Crystal & Space group & Method & Remark & Bulk modulus B [GPa] \\
\hline
monoclinic LuScIn2N4 & P2/m & PET-OMAD-S (machine-learned potential) & - & 192 \\
CuGeSiP3 & Cm & GGA-PBEsol & - & 97 \\
cubic NbNiSn & F-43m & HSE12s & - & 163 \\
PtRhCu6 & P4/mmm & MACE-MPA-0 (machine-learned potential) & - & 147 \\
triclinic Mg4Sn3GeAs8 & P1 & PET-OMAD-S (machine-learned potential) & - & 49 \\
baddeleyite-type TaNO & - & PET-OMAD-S (machine-learned potential) & - & 280 \\
tetragonal AgCu2AuSn2 & I4mm & GGA-PBEsol & - & 100 \\
hexagonal TiZrSnC & P-6m2 & PET-OMAD-S (machine-learned potential) & - & 126 \\
tetragonal Fe2SnGe & P4/mmm & r²SCAN & - & 181 \\
monoclinic Lu4TeS5 & Pm & PET-MAD-S 1.6 (machine-learned potential) & - & 51 \\
orthorhombic CsKRb2Br4F4 & Amm2 & GGA-PBEsol & - & 21 \\
monoclinic Au2CrInO4 & C2/m & GGA-PBEsol & not the ground state & 156 \\
orthorhombic RbNaAuSb & Ama2 & PET-OMAD-S (machine-learned potential) & - & 19 \\
LiScAgAl & F-43m & MACE-MPA-0 (machine-learned potential) & - & 70 \\
monoclinic Ba4Tl3InBi2As2 & Cm & r²SCAN & - & 30 \\
triclinic Ge3Se2S & P-1 & rVV10 & doubtful: it relaxed to a cell whose proportions differ from the given one's by over 8% & 31 \\
monoclinic LiGaSTe & Cc & GGA-PBEsol & - & 37 \\
Mo2ReSSe5 & Cm & rVV10 & - & 48 \\
tetragonal CoNiP & P4/nmm & HSE & - & 223 \\
tetragonal CaCu2SiS4 & I-42m & PET-OMAD-S (machine-learned potential) & - & 64 \\
cubic MgScPtRh & F-43m & LDA & - & 158 \\
trigonal Hf2Mo & P-3m1 & BEEF-vdW & - & 140 \\
orthorhombic Zr3VCN & Imm2 & MACE-MPA-0 (machine-learned potential) & - & 149 \\
tetragonal Ti2Mo2Ru & I4/mmm & PET-OMat-S (machine-learned potential) & - & 202 \\
Cu2NiAl3 & P4/mmm & HSE12s & - & 134 \\
orthorhombic ZrRhPdAu & Pmmm & SOGGA & - & 213 \\
orthorhombic HfZrCoNi & Amm2 & PET-OMat-S (machine-learned potential) & - & 148 \\
tetragonal ZrHf2NbN4 & P4/mmm & SevenNet-0 (machine-learned potential) & - & 287 \\
trigonal Al2AsSb & P3m1 & PET-OMAD-S (machine-learned potential) & - & 57 \\
rhombohedral In2Ga3P2Sb3 & R3m & PET-OMAD-S (machine-learned potential) & - & 52 \\
orthorhombic Hf3TeSe & Cmcm & rVV10 & - & 51 \\
orthorhombic SnPtTe4 & Imma & GGA-PBEsol & - & 24 \\